Bi1 Ga2 In2 P2 Sb1 in P3m1, 1 + 1 superlattice by LAK -> computed band gap E_g 0.0 eV
Ge1 O8 Si1 Sn2 in Cmmm by r2SCAN -> computed band gap E_g 2.3 eV
Pt1 S1 Se1, nanosheet, two layers, parallel, Se over Se by PBE+D3(BJ) (remark: doubtful) -> electron affinity χ 5.3 eV
Ge2 Ni1 Pt1 in Pmn2_1 by SevenNet-l3i5 (machine-learned potential) -> volume per atom 15 Å3/atom
SnPtS2SeTe in Pm, 1 + 1 superlattice by PBE (remark: doubtful: so small a gap may close between the k-points) -> computed band gap E_g 0.0 eV
P1 Se1 Th1 in P4/nmm by r2SCAN -> calculated density 8.072 g/cm³, average nearest-neighbor distance 2.963 Å, a-axis lattice constant 4.090 Å, unit-cell parameter c 8.411 Å, average distance d_avg from Se to the 5 nearest atoms 3.086 Å
Pt1 Se1 Te1, nanosheet by PBE+D3(BJ) -> a-axis lattice constant 3.844 Å, average nearest-neighbor distance 2.596 Å, vertical distance between the top and bottom atoms 2.732 Å
Li1 Sc1 Se2 in P-6m2 by PET-MAD-S 1.6 (machine-learned potential) -> volume per atom 24 Å3/atom
S1 Se1 Sn1, nanosheet, two layers, parallel, Se over Se by PBEsol+D3(BJ)+SOC -> computed band gap E_g 0.6 eV
Pd2SiGe in P21/c, 2 + 2 superlattice by PET-OMAD-S (machine-learned potential) -> Voigt–Reuss–Hill shear modulus 50.88 GPa, polycrystalline Young's modulus (Hill) 136.7 GPa, VRH Poisson's ratio 0.344, isotropic aggregate V_P 4.984 km/s, polycrystalline transverse sound velocity 2.434 km/s, Debye temperature Θ_D from the average sound velocity 328.9 K
ordered InP0.5Sb0.5 in R3m by SevenNet-0 (machine-learned potential) -> Debye temperature Θ_D from the average sound velocity 162.5 K
Li1 Na1 Nb1 O6 Ta1 in R3, 2 + 2 superlattice by LDA -> volume per atom 11 Å3/atom
Hf1 N4 Nb1 Ta1 Ti1 in P2, 2 + 2 superlattice by LAK (remark: doubtful: it includes the strain energy of another functional's geometry) -> enthalpy of formation -1.4 eV atom⁻¹
C2 Nb2 Ta1 Ti1 in P3m1, 2 + 2 superlattice by vdW-DF-cx (remark: doubtful: it includes the strain energy of another functional's geometry) -> enthalpy of formation -0.6 eV atom⁻¹
MoNi3 in Pmmn by LDA -> enthalpy of formation -0.2 eV atom⁻¹
Gd1 O3 Y1 in P3m1 by PBE -> maximum atom-resolved spin moment 6.879 μ_B